Sr₄Te₃Se (space group P2/c) was studied in r²SCAN+rVV10 and r²SCAN, where its effective mass of the hole polaron equals 0.83 m₀.
Within r2SCAN, Zn₄CdSe₅ (space group R3m) is found to have an effective mass of the hole polaron of 1.4 m₀.
kesterite SnBeCu₂Se₄ was studied in r2SCAN, where its effective mass of the hole polaron equals 0.87 m₀.
Within r2SCAN, ErBi2O4Br (space group P4/mmm) is found to have an effective mass of the hole polaron of 1.8 m₀.
Within r2SCAN, TlAs₂O₆ (space group P3̄1m) is found to have an effective mass of the hole polaron of 4.5 m₀.
Within r²SCAN+rVV10 and r²SCAN, Ga₂Ag₂TeSe₃ (space group C2) is found to have an effective mass of the hole polaron of 0.34 m₀.
Within r²SCAN+rVV10 and r²SCAN, BiSb3S6 (space group P21/m) is found to have an effective mass of the hole polaron of 3.4 m₀.
ScInAs₂O₈ (space group I4̄m2) was studied in r2SCAN, where its effective mass of the hole polaron equals 12 m₀.
Within r²SCAN+rVV10 and r²SCAN, Sr₃BaSb₂O (space group I4mm) is found to have an effective mass of the hole polaron of 0.44 m₀.
Within r2SCAN, PdRuZr₂Sb₂ (space group I4̄2d) is found to have an effective mass of the hole polaron of 0.70 m₀.
NbTiSbO₆ (space group P1̄) was studied in r2SCAN, where its effective mass of the hole polaron equals 3.1 m₀.
ZnCaBaSb₂ (space group Cmc2₁) was studied in r²SCAN+rVV10 and r²SCAN, where its effective mass of the hole polaron equals 0.39 m₀.